Simulation summary

L21 Co2MnGe, Ru at the Mn position (RuMn), sublattice concentration 1/8; r2SCAN; electronic density of states near the Fermi level (within about 0.4 eV) 0.333 states/eV per atom; spin polarization near EF 61.91 %; total spin moment per cell 41.02 μ_B; maximum site-projected spin moment 3.321 μ_B